DFT results

According to PBEsol, tungsten [Im-3m] (in biaxial tension in (110), equal strains in the plane, free along its normal) (remark: not checked against measurements; in r2SCAN an instability sets in before the peak) has an ideal biaxial strength (first peak of the true stress) of 30.2 GPa and an engineering biaxial strain at the peak stress of 10.8 %. According to PBEsol, Cu [Fm-3m] (in biaxial tension in (100), equal strains in the plane, free along its normal) (remark: not checked against measurements) has an ideal biaxial strength (first peak of the true stress) of 3.73 GPa and an engineering biaxial strain at the peak stress of 5 %. According to PBEsol, NiAl [Pm-3m] (in biaxial tension in (110), equal strains in the plane, free along its normal) (remark: not checked against measurements) has an ideal biaxial strength (first peak of the true stress) of 19.3 GPa and an engineering biaxial strain at the peak stress of 12 %. According to RPBE, silicon carbide [P6_3mc] (4H polytype, in biaxial tension in (0001), equal strains in the plane, free along its normal) (remark: not checked against measurements) has an ideal biaxial strength (first peak of the true stress) of 43.1 GPa and an engineering biaxial strain at the peak stress of 20 %. According to RPBE, germanium [Fd-3m] (in biaxial tension in (111), equal strains in the plane, free along its normal) (remark: not checked against measurements) has an ideal biaxial strength (first peak of the true stress) of 9.69 GPa and an engineering biaxial strain at the peak stress of 18 %. At the r2SCAN level, titanium disilicide [Fddd] (C54 structure, axes b < a < c, in biaxial tension in (001), equal strains in the plane, free along its normal) (remark: not checked against measurements) shows an ideal biaxial strength (first peak of the true stress) of 20.7 GPa, an engineering biaxial strain at the peak stress of 18 % and a ratio of the ideal strength to the biaxial modulus of 0.060. At the PBEsol level, gallia [C2/m] (β-gallia-type structure, axes b < c < a, β = 104°, in biaxial tension in (100), equal strains in the plane, free along its normal) (remark: not checked against measurements; in r2SCAN an instability sets in before the peak) shows an ideal biaxial strength (first peak of the true stress) of 15.5 GPa and an engineering biaxial strain at the peak stress of 8.8 %.